Computed values

Calculations on MgB2O4 [C2/c] with r²SCAN yield a mean atomic volume of 7.8 Å³/atom.